Calculated properties

Within r²SCAN, a B atom occupying a Ga lattice site (BGa) in delafossite silver gallium oxide (R-3m, #166) (1 in 7) is found to have a cell parameter a of 2.987 Å, a c of 18.63 Å and a change in cell volume per atom of 0.469 %.
Within HSE06+D3, Bi5SbSe2Te7 (Cm) is found to have a cell parameter a of 22.35 Å, a b-axis lattice constant of 4.297 Å, a c of 11.41 Å, a D_calc of 7.469 g/cm3, a nearest-neighbor distance averaged over all atoms of 3.027 Å and an angle β between the conventional lattice vectors a and c of 115.9 °.